Within r2SCAN on HSE06 geometries, the vacancy–vacancy complex (V_O–V_O) in magnesium oxide (charge +1, spin 1/2, about D2h symmetry, nucleus: Mg with 5 O at 2.05 to 2.10 Å, 3.09 Å from the atom with the most spin, mean of 4 alike) (remark: the isotropic part lacks core polarization) is found to have an isotropic ²⁵Mg hyperfine coupling a of -8.07 MHz and an axial ²⁵Mg hyperfine coupling b (A∥ = a + 2b) of -1.04 MHz. Mg on Si's site next to interstitial H in β-Si3N4 (P63/m) (charge 0, spin 1/2, about Cs symmetry, nucleus: Mg with 4 N at 1.92 to 2.07 Å and 1 H at 2.12 Å, part of the defect, 1.94 Å from the atom with the most spin) was studied in HSE (remark: the isotropic part lacks core polarization), where its isotropic ²⁵Mg hyperfine coupling a equals 3.53 MHz and its axial ²⁵Mg hyperfine coupling b (A∥ = a + 2b) equals -0.15 MHz.